Simulation summary

gaseous CrF⁻, quintet, anion of: chromium monofluoride / B2GP-PLYP-D3(BJ)//ωB97X-D3(BJ) / electronic energy difference E(septet) − E(quintet): 0.23 eV
α-cristobalite SiO2(101) with 4.9 single silanols per nm², etch step (*O)3Zr(OH) + HF(g) → (*O)3ZrF + H2O(g) (HF replacing OH; Zr in place of the reacting Si atom), 1.63 nm² cell / HSE06-D3(BJ)//r2SCAN+rVV10 with a CCSD(T) cluster correction (remark: not checked against measurements; a lower adsorbed state, with the proton already passed, may exist) / ΔE_ads prior to reaction (< 0 when bound): -0.61 eV
the reaction Sc(CH3CH(CH2)CH3)Br2* + H* → ScBr2* + CH3CH(CH3)CH3* on Al/Sc-terminated Al3Sc(111) / rev-vdW-DF2 (remark: this method missed its lab check; the saddle is only one stage's, and another may be higher; DFT didn't follow the whole path) / activation energy E_a (reference: reactants adsorbed separately): 0.73 eV
free-standing (111) slab of monoclinic (P21/c) Hf0.5Zr0.5O2 with 5 cation layers, Hf and Zr in alternate planes, with 1 × (O added as a peroxide) on each face per 49 Å² cell / r2SCAN+rVV10 (remark: not checked against measurements) / surface stress along the 7.29 Å cell edge (tensile positive): 2.21 N/m / surface stress ⊥ 7.29 Å cell edge (+ tensile, − compressive): 3.77 N/m / absolute shear surface stress along the 7.29 Å lattice vector: 0.38 N/m
amorphous form of Ga2O3, O atom (bonded to 4 Ga; 3.49 Å from the defect) at interstitial H (charge -1; as a hydroxyl; nearest metals Ga at 2.0 Å, Ga at 2.5 Å, Ga at 2.5 Å, Ga at 3.1 Å and Ga at 3.7 Å) / r2SCAN meta-GGA (remark: such values missed their lab check; a learned potential made the glass; metals trap two of the electrons, and in HSE06 such forms are almost never as stable as charge +1; the sign means little, as η is near 1) / oxygen-17 quadrupolar coupling C_Q: -3.05 MHz / quadrupolar asymmetry: 0.93
dication [Ga(CHN4)(H2O)5]²⁺ in water, octahedral, singlet, ligand bound by 1 ring N; ligand, in any protonation state: tetrazolate / ωB97M-V/SMD//B3LYP-D4 with no outer waters / Ga–ligand Wiberg bond order (ring N donor): 0.51 / minimum Ga–water Wiberg bond order: 0.38 / maximum Ga–OH₂ Wiberg bond index: 0.39
polar o-HfO2 with 9.38% of the cations replaced by Ba and 4.69% of the O sites left vacant as compensation, stress-free, one quasi-random Hf29Ba3O61 cell / r2SCAN+rVV10 (remark: a more distorted form of the stress-free polar phase is lower) / average clamped static dielectric constant: 22.2 / static dielectric constant along the long a axis at fixed strain: 20.4 / low-frequency dielectric constant along [010], clamped cell: 22.9 / ε_c at fixed strain (static, polar axis): 23.3
bare Si(100), with buckled dimers (p(2×2)), band of the antisymmetric C-H stretch of CH3 bonded to N (mixed with the antisymmetric C-H stretch of CH3 bonded to C; the higher in wavenumber of 2 such; 6 modes per cell) at the reacting site after the step Hf(NEtMe)4 → Hf(NEtMe)3* + NEtMe*, 1.2 nm² cell / r2SCAN+rVV10 (remark: the product may have lower forms) / position of the band's lowest-lying mode in the harmonic approximation: 3015 1/cm / max. harmonic freq. in the band: 3107 1/cm / ω_harm for an E-field along the surface normal: 3059 1/cm / IR frequency in the harmonic approximation, with the E-field along the surface: 3067 1/cm
the reaction CNH2* → CNH* + H* on Ru/Si-terminated CsCl-type RuSi(110) / r2SCAN+rVV10//rev-vdW-DF2 (remark: not checked against measurements) / reaction energy relative to isolated adsorbed species, without coadsorbate interactions: 0.32 eV
gas-phase dissociative ionization e⁻ + TaCl4(OPh) → TaCl3(OPh)⁺ + Cl + 2 e⁻ / ωB97M-V//ωB97X-D3(BJ) (remark: not checked against measurements) / minimum energy thermochemically required for the reaction at 0 K: 10.31 eV
rutile TiO2 with 1 Al for Ti and 1 F for O in 8 formula units, lowest arrangement found, (101) film clamped to the lattice of MoO2, space group P1, the ideal rutile cell's axes, single domain at 0 K and fixed strain / r2SCAN+rVV10 with PBEsol's Born charges and ε∞ (remark: this method missed its lab check; functionals disagree on how polar it is; for one orientation of the dopants; the cell is polar, so this may be a frozen ferroelectric's response; undoped rutile TiO2 comes out much too soft) / smallest eigenvalue of the static dielectric tensor: 76.9 / intermediate principal component of the diagonalized static dielectric tensor: 175 / largest principal component of the total (electronic + ionic) static dielectric tensor: 213
Mo5Si3 in I4/mcm, antisite–interstitial pair (Mo_Si + Si_i), lowest such form found / RPBE + dilute-defect thermodynamics with r2SCAN vibrations (remark: not checked against measurements) / log10 c_eq (per lattice site) at 400 °C, stoichiometric composition: -35.0 / base-10 logarithm of the equilibrium number of defects per lattice site at 400 °C in off-stoichiometric material with 0.2 at.% excess molybdenum: -33.0 / base-10 logarithm of the equilibrium number of defects per lattice site at 400 °C in off-stoichiometric material with 0.2 at.% excess silicon: -37.4
ion-pair dissociation of gaseous Ti(NH2) into Ti⁺ and NH2⁻ by electron impact / PBE0-D3(BJ)//ωB97X-D3(BJ) (remark: not checked against measurements) / minimum energy thermochemically required for the reaction at 0 K: 9.51 eV
gaseous MoOF3, 10 Pa in 100 Pa of N2 / unimolecular rate theory on ωB97M-V//PBE0-D3(BJ) (remark: this method missed its lab check on main-group rates) / upper bound on the total one-step unimolecular decomposition rate constant, as log10(k/s⁻¹), at 100 °C: -46.2 / upper bound on the total one-step unimolecular decomposition rate constant, as log10(k/s⁻¹), at 200 °C: -33.0 / upper bound on the total one-step unimolecular decomposition rate constant, as log10(k/s⁻¹), at 300 °C: -24.5 / upper bound on the total one-step unimolecular decomposition rate constant, as log10(k/s⁻¹), at 400 °C: -18.7
surface reaction Mo(N(CH3)2)4(ads) → Mo(CH3NCH2)(N(CH3)2)3(ads) + H(ads) on Mo(110) at a preadsorbed C coverage of 9.1 nm⁻², 1.75 nm² cell / harmonic transition-state theory on rev-vdW-DF2 (remark: this method missed its lab check on clean surfaces' barriers; the layer has a lower arrangement that the search missed; the surface itself rearranges; counts from the reactant's rearranged layer; may include a further rebuilding of the surface) / log10(reaction probability per collision from the gas) at 300 °C, site blocking by the layer ignored: 0.0
low-density a-InGaZnO4 model with ρ = 4.75 g·cm⁻³, O atom (bonded to 1 In, 1 Ga and 1 Zn at 1.83 to 2.09 Å), defect-free, quenched sample 2 / LAK on r2SCAN geometries (remark: such values missed their lab check; a learned potential made the glass) / oxygen-17 quadrupolar coupling C_Q: 4.55 MHz